r²SCAN+rVV10 on r²SCAN geometries gives the recoil ejection of Cl from the surface of H-passivated Si(100)-2×1 (one H on every dimer atom) after H-to-Cl exchange at an areal density of 6.8 nm⁻² (kick along the outward normal to the Cl atom, which has 1 Cl-Si bond to the surface and is outermost, 1.18 nm² cell at 0 K) (remark: the same calculation in r2SCAN missed its lab check on differences between elements' cohesive energies) an energy to remove a neutral Cl atom to infinity without relaxation of 4.19 eV.
r²SCAN predicts that the recoil ejection of H from the surface of α-quartz SiO2(0001) with 9.7 geminal silanols per nm² (kick along the outward normal to the H atom, which has 1 H-O bond to the surface and is outermost, 1.44 nm² cell at 0 K) (remark: not checked against measurements) has an energy to remove a neutral H atom to infinity without relaxation of 5.71 eV.
PBEsol on r²SCAN geometries gives the recoil ejection of NH from the surface of β-Si3N4(0001) with 6.0 F and 6.0 NH per nm² (kick along the outward normal to the group NH as a whole, which has 2 N-Si bonds to the surface and whose N lies 1.32 Å below the highest atom, 1.50 nm² cell at 0 K) (remark: not checked against measurements) an energy to remove a neutral NH fragment to infinity without any relaxation of 7.86 eV.
RPBE on r²SCAN geometries gives the recoil ejection of Cu from the surface of clean Cu(110) (kick 25° from the outward normal at a random open azimuth to the Cu atom, which has 7 Cu-Cu bonds to the surface and is outermost, 0.72 nm² cell at 0 K) (remark: the same calculation in r2SCAN missed its lab check on differences between elements' cohesive energies) an energy to remove a neutral Cu atom to infinity without relaxation of 3.17 eV.
PBEsol on r²SCAN geometries predicts that the recoil ejection of Cl from the surface of chlorinated monoclinic HfO2(-111), with 2.3 terminal Cl and 6.9 bridging Cl per nm² (kick along the outward normal to the Cl atom, which has 1 Cl-Hf bond to the surface and is outermost, 1.31 nm² cell at 0 K) (remark: not checked against measurements) has an energy to remove a neutral Cl atom to infinity without relaxation of 5.28 eV.
PBEsol on r²SCAN geometries gives the recoil ejection of F from the surface of clean W(110) surface after addition of 1.2 F/nm² (kick along the outward normal to the F atom, which has 2 F-W bonds to the surface and is outermost, 0.85 nm² cell at 0 K) (remark: the same calculation in r2SCAN missed its lab check on differences between elements' cohesive energies) an energy to remove a neutral F atom to infinity without relaxation of 5.45 eV.
r²SCAN gives the recoil ejection of NH2 from the surface of amorphous Si2N2O with 1.7 NH2, 3.4 OH and 3.4 NH per nm² (kick along the outward normal to the group NH2 as a whole, which has 1 N-Si bond to the surface and whose N lies 0.66 Å below the highest atom, 1.18 nm² cell at 0 K) (remark: not checked against measurements; a learned potential made the glass) an energy to remove a neutral NH2 fragment to infinity without any relaxation of 4.97 eV.
r²SCAN predicts that the recoil ejection of O from the surface of bare α-Al2O3(0001) (kick 25° from the outward normal at a random open azimuth to the O atom, which has 3 O-Al bonds to the surface and lies 0.14 Å below the highest atom, 1.37 nm² cell at 0 K) (remark: not checked against measurements) has an energy to remove a neutral O atom to infinity without relaxation of 9.41 eV.
HSE06 on r²SCAN geometries predicts that the recoil ejection of F from the surface of Si0.5Ge0.5(100)-(2×1), with one H on each dimer atom, then modified (H replaced by F: 3.3 per nm²) (kick along the outward normal to the F atom, which has 1 F-Si bond to the surface and is outermost, 1.22 nm² cell at 0 K) (remark: not checked against measurements) has an energy to remove a neutral F atom to infinity without relaxation of 5.73 eV.
RPBE on r²SCAN geometries predicts that the recoil ejection of Mo from the surface of clean Mo(110) surface after addition of 4.8 H/nm² (kick along the outward normal to the Mo atom, which has 10 Mo-Mo and 2 Mo-H bonds to the surface and lies 1.10 Å below the highest atom, 0.84 nm² cell at 0 K) (remark: the same calculation in r2SCAN missed its lab check on differences between elements' cohesive energies) has an energy to remove a neutral Mo atom to infinity without relaxation of 7.21 eV.
PBEsol on r²SCAN geometries gives the recoil ejection of GeCl from the surface of chlorine-terminated germanium (100) in the 2×1 reconstruction (one Cl at each end of every dimer) (kick along the outward normal to the group GeCl as a whole, which has 3 Ge-Ge bonds to the surface and whose Ge lies 2.03 Å below the highest atom, 1.28 nm² cell at 0 K) (remark: the same calculation in r2SCAN missed its lab check on differences between elements' cohesive energies) an energy to remove a neutral GeCl fragment to infinity without any relaxation of 4.69 eV.
r²SCAN+rVV10 on r²SCAN geometries predicts that the recoil ejection of F from the surface of clean TiN(100) surface after addition of 8.4 F/nm² (kick along the outward normal to the F atom, which has 1 F-Ti bond to the surface and is outermost, 0.71 nm² cell at 0 K) (remark: not checked against measurements) has an energy to remove a neutral F atom to infinity without relaxation of 5.86 eV.
PBEsol on r²SCAN geometries predicts that the recoil ejection of N from the surface of bare AlN(10-10) (kick 25° from the outward normal at a random open azimuth to the N atom, which has 3 N-Al bonds to the surface and is outermost, 0.93 nm² cell at 0 K) (remark: not checked against measurements) has an energy to remove a neutral N atom to infinity without relaxation of 9.28 eV.
PBEsol on r²SCAN geometries gives the recoil ejection of F from the surface of fluorinated MgO(111), with 13.1 bridging F per nm² (kick along the outward normal to the F atom, which has 3 F-Mg bonds to the surface and is outermost, 0.91 nm² cell at 0 K) (remark: not checked against measurements) an energy to remove a neutral F atom to infinity without relaxation of 8.05 eV.
r²SCAN+rVV10 on r²SCAN geometries gives the recoil ejection of Cl from the surface of clean Ru(0001) surface after addition of 5.3 Cl/nm² (kick along the outward normal to the Cl atom, which has 3 Cl-Ru bonds to the surface and is outermost, 0.76 nm² cell at 0 K) (remark: the same calculation in r2SCAN missed its lab check on differences between elements' cohesive energies) an energy to remove a neutral Cl atom to infinity without relaxation of 4.12 eV.